Relaxed structures from a DFT study of the aqueous equilibrium [Sb(OH)6]⁻ + C2H4O2 ⇌ [Sb(C2H3O2)(OH)5]⁻ + H2O; ligand, in any protonation state: acetate

They can include metastable forms and fragments. Learned potentials proposed many of the starting structures.

A dissolved species (2 C, 8 H, 7 O and 1 Sb atoms, charge -1, singlet), relaxed in B3LYP-D4 in a continuum of water:
18
pbc="F F F"
Sb -0.945 -0.951 0.105
O 2.282 0.126 -0.149
C 1.449 1.044 -0.209
C 1.865 2.481 -0.402
O 0.163 0.872 -0.117
H 1.431 2.859 -1.341
H 2.958 2.572 -0.434
H 1.46 3.095 0.417
O -1.961 -2.664 0.321
O -2.569 0.2 -0.068
O -0.951 -0.54 2.076
O -1.013 -0.998 -1.901
O 0.713 -2.049 0.208
H -2.915 -2.485 0.301
H -2.849 0.51 0.808
H -0.266 -1.07 2.515
H -0.313 -1.587 -2.226
H 1.462 -1.415 0.096

A dissolved species (2 C, 8 H, 7 O and 1 Sb atoms, charge -1, singlet), relaxed in B3LYP-D4 in a continuum of water:
18
pbc="F F F"
Sb -0.273 0.997 0.881
O 0.383 -0.815 -0.064
C 0.312 -1.182 -1.31
C 0.831 -2.574 -1.573
O -0.144 -0.473 -2.222
H 1.858 -2.665 -1.189
H 0.209 -3.297 -1.023
H 0.806 -2.804 -2.645
O -2.035 0.091 1.202
O -0.836 1.756 -0.878
O -0.95 2.634 1.819
O 0.407 0.127 2.546
O 1.605 1.682 0.715
H -0.65 1.057 -1.552
H -2.654 0.325 0.491
H -0.235 3.284 1.913
H -0.32 -0.329 2.999
H 1.686 2.187 -0.111

A dissolved species (2 C, 8 H, 7 O and 1 Sb atoms, charge -1, singlet), relaxed in B3LYP-D4 in a continuum of water:
18
pbc="F F F"
Sb 1.112 0.456 -0.691
O -0.258 -0.425 2.305
C -1.063 -0.47 1.363
C -2.501 -0.88 1.563
O -0.76 -0.178 0.129
H -2.709 -1.776 0.958
H -3.164 -0.079 1.202
H -2.705 -1.089 2.62
O 0.086 0.507 -2.42
O 2.752 1.12 -1.615
O 0.589 2.347 -0.267
O 2.026 0.366 1.07
O 1.576 -1.483 -0.971
H -0.832 0.232 -2.264
H 3.291 0.369 -1.912
H 0.024 2.693 -0.977
H 1.341 0.077 1.719
H 1.195 -1.783 -1.813

A dissolved species (2 C, 8 H, 7 O and 1 Sb atoms, charge -1, singlet), relaxed in B3LYP-D4 in a continuum of water:
18
pbc="F F F"
Sb 0.107 1.282 0.165
O 0.822 -1.93 1.008
C 0.095 -1.832 0.008
C -0.375 -3.042 -0.758
O -0.329 -0.699 -0.479
H -1.473 -3.029 -0.832
H 0.024 -2.993 -1.784
H -0.039 -3.967 -0.274
O 0.606 3.139 0.727
O -0.874 1.867 -1.481
O -1.68 1.282 1.092
O 1.723 1.052 -1.007
O 1.042 0.653 1.81
H 0.241 3.781 0.098
H -1.812 2.008 -1.272
H -1.557 1.033 2.023
H 2.382 1.724 -0.768
H 1.098 -0.328 1.724

A dissolved species with 12 outer waters (2 C, 32 H, 19 O and 1 Sb atoms, charge -1, singlet), relaxed in B3LYP-D4 in a continuum of water:
54
pbc="F F F"
Sb 0.6 -0.144 0.979
O -1.045 -0.406 3.922
C -1.683 -0.84 2.953
C -3.079 -1.389 3.089
O -1.227 -0.868 1.732
H -3.121 -2.399 2.655
H -3.769 -0.755 2.511
H -3.389 -1.414 4.141
O -0.385 -0.073 -0.788
O 2.314 0.426 0.146
O -0.061 1.738 1.368
O 1.423 -0.27 2.778
O 1.012 -2.074 0.597
H -0.369 0.854 -1.127
H 2.797 1.106 0.689
H -0.065 2.249 0.53
H 0.677 -0.262 3.422
H 1.12 -2.206 -0.367
O 2.183 -0.274 -4.088
H 1.672 -0.928 -3.545
H 1.608 -0.068 -4.84
O -0.076 2.62 -1.357
H 0.789 2.448 -1.81
H -0.623 3.123 -1.977
O -0.877 -3.92 1.231
H -0.174 -3.245 1.039
H -0.472 -4.771 1.01
O 3.924 3.706 -1.079
H 3.396 3.057 -1.601
H 3.44 4.542 -1.157
O 1.558 3.225 2.962
H 0.917 2.694 2.421
H 1.266 4.144 2.869
O 0.832 -1.903 -2.361
H 0.328 -1.188 -1.899
H 0.143 -2.56 -2.623
O -3.058 -0.464 -0.672
H -3.403 -0.194 -1.536
H -2.074 -0.333 -0.734
O -1.192 -3.714 -2.878
H -1.809 -3.549 -2.116
H -1.712 -3.521 -3.672
O 3.697 2.409 1.399
H 3.773 2.971 0.594
H 2.992 2.819 1.952
O 2.34 1.748 -2.189
H 2.318 1.105 -2.937
H 2.326 1.187 -1.367
O -2.929 1.803 1.153
H -1.965 1.758 1.322
H -3.09 1.047 0.553
O -2.766 -3.268 -0.69
H -2.125 -3.481 0.03
H -2.911 -2.297 -0.635
